Computed values

Task: estimate the DFT (PBEsol) result for YCuZn (10-10) (P-62m) (12.2 Å film) (remark: doubtful).
Answer: D(E) averaged from about 0.2 eV below to about 0.2 eV above E_F 0.913 states/eV per atom

Task: estimate the DFT (r2SCAN) result for Hf₅Zn (110) (P4/mmm) (4.4 Å film).
Answer: D(E) averaged from about 0.2 eV below to about 0.2 eV above E_F 1.245 states/eV per atom

Q: What does hybrid DFT (HSE06) give for Rh₅Ge₂Si (100) (Pbam) (10.7 Å film)?
A: The D(E) averaged from about 0.2 eV below to about 0.2 eV above E_F is 0.431 states/eV per atom.

Q: What does BLYP give for NbNiAl₂ (110) (P4/mmm) (10.1 Å film)?
A: The D(E) averaged from about 0.2 eV below to about 0.2 eV above E_F is 0.469 states/eV per atom.

Task: estimate the hybrid DFT (HSE06) result for TaRuRhGe (I-4m2).
Answer: D(E) averaged from about 0.2 eV below to about 0.2 eV above E_F 0.101 states/eV per atom

Q: What does DFT (PBEsol) give for WFePt₂ (100) (I4/mmm) (3.8 Å film)?
A: The D(E) averaged from about 0.2 eV below to about 0.2 eV above E_F is 0.885 states/eV per atom, the spin polarisation in the vicinity of the Fermi level is -13.99 % and the largest atomic spin magnetic moment is 2.660 μB.

Task: estimate the vdW-DF3-opt1 result for RuRhTe₄ (010) (P2₁/c) (12.8 Å film).
Answer: D(E) averaged from about 0.2 eV below to about 0.2 eV above E_F 0.481 states/eV per atom

Q: What does DFT (PBEsol) give for Nb₄Ru (C2/m)?
A: The D(E) averaged from about 0.2 eV below to about 0.2 eV above E_F is 0.764 states/eV per atom, the shear modulus (VRH average) is 75.23 GPa, the polycrystalline Young's modulus (Hill) is 201.6 GPa, the Poisson's ratio from the Hill-averaged bulk and shear moduli is 0.340, the polycrystalline longitudinal elastic wave velocity v_l is 5.728 km s⁻¹ and the polycrystalline transverse sound velocity is 2.819 km s⁻¹.

Q: What does TASK give for the (100) surface plane of IrB (iridium monoboride) (Cmcm) (4.0 Å film)?
A: The D(E) averaged from about 0.2 eV below to about 0.2 eV above E_F is 0.484 states/eV per atom.

Q: What does MGGAC give for TaSn₂ (010) (Fddd) (9.8 Å film)?
A: The D(E) averaged from about 0.2 eV below to about 0.2 eV above E_F is 0.552 states/eV per atom.

Task: estimate the EV93 result for Ta₅RhPt₄ (101) (P4/mmm) (11.1 Å film).
Answer: D(E) averaged from about 0.2 eV below to about 0.2 eV above E_F 0.902 states/eV per atom

Q: What does BLYP give for the (100) surface of ZrRhCuSi2 (I-4m2) (7.5 Å film)?
A: The D(E) averaged from about 0.2 eV below to about 0.2 eV above E_F is 0.735 states/eV per atom.

Task: estimate the hybrid DFT (HSE06) result for MgScZnIn (110) (F-43m) (21.6 Å film) (remark: doubtful).
Answer: D(E) averaged from about 0.2 eV below to about 0.2 eV above E_F 0.328 states/eV per atom

Task: estimate the DFT (LDA) result for CoWP₂ (11-20) (P6₃/mmc) (8.2 Å film).
Answer: D(E) averaged from about 0.2 eV below to about 0.2 eV above E_F 0.662 states/eV per atom

Task: estimate the DFT (LDA) result for a sheet of TiTe5 (Cmcm) (1 layer).
Answer: D(E) averaged from about 0.2 eV below to about 0.2 eV above E_F 0.112 states/eV per atom

Task: estimate the WC result for the (110) surface of Ti2TaIr (P4/mmm) (4.4 Å film).
Answer: D(E) averaged from about 0.2 eV below to about 0.2 eV above E_F 1.089 states/eV per atom